First-principles data

r2SCAN+rVV10 predicts that Sc2SbS (#62) has a V/N of 21.9 Å^3/atom. r2SCAN+U predicts that YCu2O4 (#15) has an E_f of -1.93 eV/atom.